First-principles data

Ba2CoAuN in P4/mmm / SOGGA / lowest q = 0 optical phonon frequency ν_opt (minus sign if imaginary): 27.78 cm^-1
Ca2Tl3Al in Cm / MACE-MPA-0 (machine-learned potential) / lowest q = 0 optical phonon frequency ν_opt (minus sign if imaginary): 28.95 cm^-1
AuZn5 in P-62m / MACE-MPA-0 (machine-learned potential) / lowest q = 0 optical phonon frequency ν_opt (minus sign if imaginary): 61.78 cm^-1
Mg2SSe in R-3m, +1% biaxial strain in the (0001) plane / PBEsol / lowest q = 0 optical phonon frequency ν_opt (minus sign if imaginary): 131.8 cm^-1 / average lattice thermal conductivity at 300 K: 4.900 W m⁻¹ K⁻¹ / in-plane (⊥ c) lattice thermal conductivity at 300 K: 4.767 W m⁻¹ K⁻¹ / c-axis lattice thermal conductivity at 300 K: 5.165 W m⁻¹ K⁻¹ / Tr(κ_L)/3 at 300 K with zero isotopic mass variance: 5.023 W m⁻¹ K⁻¹